Calculated properties

formula, space group, case, method, remark, result
monoclinic As2Se3, P21/c, "Ge on Se's site, on the 4e site with 2 As neighbours at a mean 2.43 Å", r²SCAN+rVV10 with HSE06 band edges, such peaks were too low in GaN, emission peak if radiative (hole capture at charge -1) 0.54 eV
cuprite Cu₂O, -, substitutional B impurity at the Cu site, r²SCAN with HSE06 band edges, such peaks were too low in GaN, emission peak if radiative (electron capture at charge +1) 0.81 eV
ferroelectric LiNbO₃, -, substitutional Cl impurity at the O site, r²SCAN with HSE06 band edges + a polaron self-interaction correction, such peaks were too low in GaN; this method missed its lab check on levels, emission peak if radiative (hole capture at charge 0) 3.50 eV
α-Al₂O₃, -, substitutional Pt impurity at the Al site, r²SCAN with HSE06 band edges, such peaks were too low in GaN, emission peak if radiative (hole capture at charge 0) 2.71 eV
C-type Y₂O₃, -, "substitutional Ir impurity at the Y site, Wyckoff 8a site, 6-fold coordinated by O, mean neighbour distance 2.28 Å", r²SCAN with HSE06 band edges, such peaks were too low in GaN, emission peak if radiative (electron capture at charge +1) 2.21 eV
CaF2, Fm-3m, As on F's site, r²SCAN with HSE06 band edges, such peaks were too low in GaN, emission peak if radiative (hole capture at charge +1) 2.42 eV
zinc-blende GeSi, F-43m, Br on Ge's site, r²SCAN with HSE06 band edges, a lower state may be missing; such peaks were too low in GaN, emission peak if radiative (hole capture at charge 0) 0.49 eV
2H-WSe₂, -, substitutional Mg impurity at the W site, r²SCAN+rVV10 with HSE06 band edges, such peaks were too low in GaN, emission peak if radiative (hole capture at charge -2) 1.03 eV
ordered Hf₀.₅Zr₀.₅O₂, P1̄, "substitutional In impurity at the Zr site, ordered alloy", r²SCAN with HSE06 band edges + a polaron self-interaction correction, a charge may not be stable; such peaks were too low in GaN; this method missed its lab check on levels, emission peak if radiative (electron capture at charge 0) 3.38 eV
Y₃Al₅O₁₂ garnet, -, substitutional Mo impurity at the Y site, r²SCAN with HSE06 band edges, such peaks were too low in GaN, emission peak if radiative (hole capture at charge 0) 2.73 eV
ZnInGaO₄, R3m, substitutional W impurity at the Ga site, r²SCAN with HSE06 band edges, an unsure finite-size correction; such peaks were too low in GaN, emission peak if radiative (hole capture at charge +2) 1.20 eV
h-BN, P6₃/mmc, substitutional Sn impurity at the B site, r²SCAN+rVV10 with HSE06 band edges, such peaks were too low in GaN; this method missed its lab check on levels, emission peak if radiative (electron capture at charge 0) 1.93 eV
ordered In₀.₇₅Al₀.₂₅As, P4̄3m, "interstitial Ti atom, ordered alloy", r²SCAN+rVV10 with HSE06 band edges, a lower state may be missing; a charge may not be stable; such peaks were too low in GaN, emission peak if radiative (electron capture at charge +3) 0.42 eV
ordered Ga₀.₁₂₅Al₀.₈₇₅N, Cm, "substitutional Y impurity at the Al site, chemically ordered alloy, 2a site, 4 N neighbors, mean bond length 1.90 Å", r²SCAN with HSE06 band edges + a polaron self-interaction correction, such peaks were too low in GaN, emission peak if radiative (electron capture at charge +1) 4.19 eV
4H-SiC, -, "substitutional B impurity at the C site, Wyckoff 2a site, 4-fold coordinated by Si, mean neighbour distance 1.89 Å", r²SCAN with HSE06 band edges, such peaks were too low in GaN; this method missed its lab check on levels, emission peak if radiative (electron capture at charge 0) 2.07 eV
rutile MgF2, P42/mnm, Zr on Mg's site, r²SCAN with HSE06 band edges, an unsure finite-size correction; such peaks were too low in GaN, emission peak if radiative (hole capture at charge +1) 3.49 eV
alpha-Si₃N₄, -, "substitutional Nb impurity at the Si site, Wyckoff position 6c, coordinated by 4 N at an average distance of 1.74 Å", r²SCAN with HSE06 band edges, such peaks were too low in GaN; this method missed its lab check on levels, emission peak if radiative (hole capture at charge 0) 2.38 eV
hexagonal MoTe₂, -, substitutional Y impurity at the Mo site, r²SCAN+rVV10 with HSE06 band edges, the carriers may be the host's own; such peaks were too low in GaN; this method missed its lab check on levels, emission peak if radiative (electron capture at charge 0) 0.66 eV
rhombohedral BaTiO₃, -, substitutional Al impurity at the Ti site, r²SCAN with HSE06 band edges + a polaron self-interaction correction, a charge may not be stable; such peaks were too low in GaN; this method missed its lab check on levels, emission peak if radiative (electron capture at charge 0) 2.01 eV
2H-MoSe₂, -, substitutional Y impurity at the Mo site, r²SCAN+rVV10 with HSE06 band edges, the carriers may be the host's own; such peaks were too low in GaN; this method missed its lab check on levels, emission peak if radiative (electron capture at charge 0) 1.03 eV
sinoite (Si₂ON₂), -, substitutional Sc impurity at the Si site, r²SCAN with HSE06 band edges + a polaron self-interaction correction, such peaks were too low in GaN; this method missed its lab check on levels, emission peak if radiative (electron capture at charge 0) 4.15 eV
ordered Ge₀.₂₅Si₀.₇₅, P4̄m2, "interstitial Zn atom, ordered alloy", r²SCAN with HSE06 band edges, a lower state may be missing; such peaks were too low in GaN; this method missed its lab check on levels, emission peak if radiative (hole capture at charge 0) 0.43 eV
2H-AlN, -, substitutional Y impurity at the Al site, r²SCAN with HSE06 band edges + a polaron self-interaction correction, such peaks were too low in GaN, emission peak if radiative (electron capture at charge +1) 4.46 eV
C, Fd-3m, Ce on C's site, r²SCAN with HSE06 band edges, not converged with the cell's size; such peaks were too low in GaN; not checked against measurements, emission peak if radiative (electron capture at charge +1) 3.26 eV
ferroelectric orthorhombic HfO₂, -, interstitial As atom, r²SCAN with HSE06 band edges, a lower state may be missing; such peaks were too low in GaN, emission peak if radiative (hole capture at charge -1) 1.93 eV
ScAl7N8, Cm, "Sb on Sc's site, an ordered alloy", r²SCAN with HSE06 band edges, a charge may not be stable; such peaks were too low in GaN, emission peak if radiative (hole capture at charge +1) 2.40 eV
alpha-quartz GeO₂, -, substitutional Y impurity at the Ge site, r²SCAN with HSE06 band edges + a polaron self-interaction correction, such peaks were too low in GaN; this method missed its lab check on levels, emission peak if radiative (electron capture at charge 0) 1.70 eV
rutile TiO₂, -, interstitial Pd atom, r²SCAN with HSE06 band edges, a lower state may be missing; a charge may not be stable; such peaks were too low in GaN, emission peak if radiative (hole capture at charge +3) 0.86 eV